Calculated properties

Crystal & Space group & Functional & 450 nm reflectance [%] & 550 nm reflectance [%] & 633 nm reflectance [%] & 650 nm reflectance [%] \\
\hline
YHf2P3 & Immm & r2SCAN & 34 & 31 & 30 & 30 \\
tetragonal BaCuIn2Sn & I4mm, #107 & r2SCAN & 62 & 57 & 58 & 57 \\
trigonal Al2C2Nb3Ti & P3m1, #156 & r2SCAN & 46 & 43 & 46 & 47 \\
orthorhombic Al10LuOs2 & Cmcm, #63 & r2SCAN & 57 & 57 & 55 & 54 \\
hexagonal BaN4Zr3 & P63/mmc, #194 & r2SCAN & 18 & 10 & 61 & 66 \\
orthorhombic Al3CaPd2 & Cmcm, #63 & r2SCAN & 46 & 50 & 53 & 54 \\
tetragonal Hf2NTiZr & P4/mmm, #123 & r2SCAN & 52 & 52 & 53 & 53 \\
tetragonal Ca2NiRhSi2 & P-4m2, #115 & r2SCAN & 37 & 50 & 52 & 51 \\
rhombohedral Ru4SiTi3 & R-3m, #166 & r2SCAN & 58 & 59 & 60 & 60 \\
hexagonal Al9Co2Sr & P6/mmm, #191 & r2SCAN & 56 & 60 & 59 & 59 \\
monoclinic ordered Zr0.6Ti0.4 & C2/c, #15 & r2SCAN & 59 & 60 & 61 & 62 \\
tetragonal CoLa6RuSn2 & I4/mmm, #139 & r2SCAN & 51 & 50 & 49 & 49 \\